DFT results

According to r²SCAN, Ti6MnGe2 (space group P-62m, No. 189) has a width of hyperbolic range of 0.00 eV and a mean interband ε2 from 800 to 2500 nm of 41.
According to r²SCAN, La3Pt2Cu4 (space group C2/m, No. 12) has a width of hyperbolic range of 0.00 eV and a mean interband ε2 from 800 to 2500 nm of 34.
According to r²SCAN, Ti2BiN (space group P63/mmc, No. 194) has a width of hyperbolic range of 0.00 eV and a mean interband ε2 from 800 to 2500 nm of 39.
According to r²SCAN, Sr3Zn2Ga (space group P4/mmm, No. 123) has a width of hyperbolic range of 0.00 eV and a mean interband ε2 from 800 to 2500 nm of 30.
At the r²SCAN level, BaAu5In (space group R-3m) shows a width of hyperbolic range of 0.00 eV and a mean interband ε2 from 800 to 2500 nm of 56.
According to r²SCAN, Y2CoGa8 (space group P4/mmm) has a width of hyperbolic range of 0.00 eV and a mean interband ε2 from 800 to 2500 nm of 38.
At the r²SCAN level, La2Ag3Au (space group Pmm2, No. 25) shows a width of hyperbolic range of 0.00 eV and a mean interband ε2 from 800 to 2500 nm of 39.
According to r²SCAN, La2PdPt4Ge3 (space group P-4m2, No. 115) has a width of hyperbolic range of 0.00 eV and a mean interband ε2 from 800 to 2500 nm of 28.
According to r²SCAN, TaNbMo (space group Fmm2, No. 42) has a width of hyperbolic range of 0.00 eV and a mean interband ε2 from 800 to 2500 nm of 34.
According to r²SCAN, Mg2PdZn3 (space group R-3m, No. 166) has a width of hyperbolic range of 0.00 eV and a mean interband ε2 from 800 to 2500 nm of 36.
According to r²SCAN, Ca3Ag2In9 (space group Immm, No. 71) has a width of hyperbolic range of 0.00 eV and a mean interband ε2 from 800 to 2500 nm of 46.
At the r²SCAN level, Cu4Au3Ga2 (space group C2/m, No. 12) shows a width of hyperbolic range of 0.00 eV and a mean interband ε2 from 800 to 2500 nm of 36.
At the r²SCAN level, CaLaAg2 (space group P4/mmm, No. 123) shows a width of hyperbolic range of 0.00 eV and a mean interband ε2 from 800 to 2500 nm of 29.
At the r²SCAN level, Ti2MoPt (space group P4/mmm, No. 123) shows a width of hyperbolic range of 0.00 eV and a mean interband ε2 from 800 to 2500 nm of 37.
According to r²SCAN, Ca2Pd4ZnSb3 (space group P-4m2, No. 115) has a width of hyperbolic range of 0.00 eV and a mean interband ε2 from 800 to 2500 nm of 29.
At the r²SCAN level, Zr3Pt2CuAl3 (space group P-62m) shows a width of hyperbolic range of 0.03 eV and a mean interband ε2 from 800 to 2500 nm of 42.
At the r²SCAN level, Sr3HgIn (space group Cmcm, No. 63) shows a width of hyperbolic range of 0.00 eV and a mean interband ε2 from 800 to 2500 nm of 37.
According to r²SCAN, Ca8PdIn2 (space group C2/m, No. 12) has a width of hyperbolic range of 0.00 eV and a mean interband ε2 from 800 to 2500 nm of 31.
According to r²SCAN, Ba5Cu2In (space group I4/mcm, No. 140) has a width of hyperbolic range of 0.00 eV and a mean interband ε2 from 800 to 2500 nm of 31.
According to r²SCAN, VRu2Pd (space group P4/mmm) has a width of hyperbolic range of 0.00 eV and a mean interband ε2 from 800 to 2500 nm of 69.
According to r²SCAN, Mg3Rh2Cu (space group P4/mmm, No. 123) has a width of hyperbolic range of 0.00 eV and a mean interband ε2 from 800 to 2500 nm of 37.
At the r²SCAN level, Hf2Au2In (space group P42/mnm) shows a width of hyperbolic range of 0.00 eV and a mean interband ε2 from 800 to 2500 nm of 37.
At the r²SCAN level, Y2Ni2In3 (space group C2/m, No. 12) shows a width of hyperbolic range of 0.00 eV and a mean interband ε2 from 800 to 2500 nm of 35.
At the r²SCAN level, LaAu2Al (space group R-3m, No. 166) shows a width of hyperbolic range of 0.00 eV and a mean interband ε2 from 800 to 2500 nm of 33.